Calculated properties

When the (100) facet of LaSiAsPH (Pca21) is calculated with DFT-r2SCAN, the surface energy is 0.8 J/m².
We ran DFT-r2SCAN on the (110) facet of nickel monosulfide (Fm-3m) (NSP calculation) and found that its surface energy is 0.6 J/m².
When the (10-11) facet of TaHfMgN3 (P-6m2) is calculated with DFT-r2SCAN, the surface energy is 2.0 J/m².
When the (103) surface of LiGaSi2As4 (I-42m) is calculated with DFT-r2SCAN, the surface energy is 0.7 J/m².
When the (211) surface of NiSn2 (Fm-3m) (no spin) is calculated with DFT-r2SCAN, the surface energy is 0.8 J/m².
We ran DFT-r2SCAN on the (102) surface of LiBaYMg2Ag2Sb4 (P21/m) and found that its surface energy is 0.5 J/m².
We ran r2SCAN+rVV10 on the (201) surface of Cs5RbIn2Bi2As2 (C2/m) and found that its surface energy is 0.3 J/m².
When the (001) facet of barium thorium oxide (Pnma) is calculated with DFT-r2SCAN, the surface energy is 0.8 J/m².